We ran DFT-HSE06 on diffusion of interstitial gallium in zinc-blende ZnS (charge state +3) (remark: this method missed its lab check) and found that its migration barrier (in all three dimensions) is 2.14 eV.

We ran r2SCAN+rVV10 on GST124 (GeSb2Te4) (R3m, no. 160) and found that its calculated least direct gap is 0.25 eV and its calculated band gap with spin-orbit coupling is 0.00 eV.

We ran r2SCAN+rVV10 with HSE06 band edges on interstitial Zn in 2H-WS2 (P63/mmc) (remark: further charges may be stable) and found that its transition level above valence band (+2/+1) is 0.50 eV, its transition level below conduction band (+2/+1) is 1.08 eV, its transition level above valence band (+1/0) is 0.86 eV and its transition level below conduction band (+1/0) is 0.71 eV.

We ran r2SCAN+rVV10 with HSE06 band edges on Li on Cd's site in Cd4BeSe5 (I-4) (in the growth that favours it most) and found that its formation energy with Fermi level in mid gap is 0.20 eV.

When a magnesium substitutional on lutetium (MgLu) in Lu2 O6 W1 (P212121, no. 19) (4a (0.01, 0.1, 0.47)) is calculated with r2SCAN with HSE06 band edges, the emission width at 300 K (electron capture at charge 0) is 0.73 eV.

When a neutral missing potassium atom (VK) in K1 P3 Zn4 (R-3m, no. 166) (K-rich limit) is calculated with DFT-r2SCAN, the unrelaxed formation energy is 1.96 eV.

When Te and Y on each other's sites in Y6C3Te2 (C2/m) (charge: 0) is calculated with DFT-r2SCAN, the energy to exchange two nearby atoms is 6.46 eV.

When interstitial nitrogen (N_i) in carbon (C) (Fd-3m, no. 227) is calculated with DD-RSH-CAM, the transition level above valence band (+1/0) is 0.88 eV, the transition level below conduction band (+1/0) is 4.69 eV, the transition level above valence band (0/-1) is 4.22 eV and the transition level below conduction band (0/-1) is 1.35 eV.